Computed values

With r²SCAN+rVV10, we obtain for an O atom (in C5H5MgO3; bonded to 2 O) of the adsorbed product of the step O-Mg(C5H5)* + O3 → O-Mg(C5H5O3)* (earlier: MgCp2 binds at O-H and loses Cp as CpH) on hydroxylated MgO(111), with 13.1 bridging OH per nm² (coverage 1.09 per nm²) (remark: the product may have lower forms) a shortest bond length O-O of 1.44 Å, a longest bond length O-O of 1.45 Å and a height above the adsorbate-free surface's top heavy atom of 4.7 Å.